Computed values

Cu2(PO4)F (C2/c)
functional: DFT-r2SCAN
compression modulus: 132 GPa

Zn₃MnTe₄ (P4̄3m)
functional: r2SCAN+rVV10
compression modulus: 49 GPa

LaMgAu₂Zn (I4̄m2)
functional: DFT-r2SCAN
compression modulus: 82 GPa

Pr₂MoB₂O₉ (P1̄)
functional: DFT-r2SCAN
compression modulus: 88 GPa

Y4Ni4Ga (C2/m)
functional: DFT-r2SCAN
compression modulus: 89 GPa

Er₃NiAl₃Ge₂ (P6̄2m)
functional: DFT-r2SCAN
compression modulus: 98 GPa

C2H8N8O6Sr (C2/c)
functional: r2SCAN+rVV10
compression modulus: 37 GPa

Au₂HfAl (Fm3̄m)
functional: DFT-r2SCAN
compression modulus: 158 GPa